Computed values

evGW@r2SCAN gives hafnium oxide [Pa$\bar{3}$, cubic] (on the lattice of PtO2) an absorption edge at α = 10 μm⁻¹ of 7.529 eV, an optical reflectance for 589 nm light of 12.12 %, a refractive index at 589 nm of 2.068, an extinction coefficient at 589 nm of 0.000, a refractive index at 193 nm of 2.458 and an extinction coefficient at 193 nm of 0.000. In the lab, unstrained HfO2 (phase not stated) shows a refractive index of 1.95 (infrared).

DFT (PBEsol) predicts that AlNi$_{4}$Hf$_{2}$Mg [P$\bar{3}$m1, trigonal] (+1% biaxial strain in the (10-10) plane) has a calculated electronic band gap of 0.00 eV.

HSE06+D3 predicts that GaBN$_{2}$ [P$\bar{6}$m2, hexagonal] (at 4 GPa) has a calculated direct gap E$_{g}$,dir of 2.916 eV.

r2SCAN+D3(BJ) predicts that C$_{5}$H$_{5}$NO$_{3}$ [P$\bar{1}$, triclinic] (remark: doubtful) has a m$_{e}$* of 3.07 m₀.

SOGGA predicts that ZrRhAl5 [P4/mmm] has a N(E) within ~0.2 eV of E$_{F}$ of 0.327 states/eV per atom, a shear modulus (VRH average) of 77.98 GPa, a Hill Young's modulus E$_{H}$ of 193.4 GPa, an elastic tensor component C$_{11}$ of 238.5 GPa, an elastic tensor component C$_{12}$ of 48.53 GPa and an elastic tensor component C$_{13}$ of 74.47 GPa.

r2SCAN meta-GGA predicts that Pd$_{2}$Nb [Immm, orthorhombic] (+1.2% biaxial strain in the (001) plane) has a cell volume per atom of 15.8 Å3/atom.

evGW0@r2SCAN gives VSc$_{2}$AsO$_{8}$ [Amm2, orthorhombic] (+1.5% biaxial strain in the (001) plane) a calculated direct gap E$_{g}$,dir of 6.325 eV and a median ħω of optical transitions of 10.86 eV.

TPSSh gives CsAlSe2 [Immm] (at 8 GPa) a calculated direct gap E$_{g}$,dir of 3.640 eV and a median ħω of optical transitions of 7.300 eV.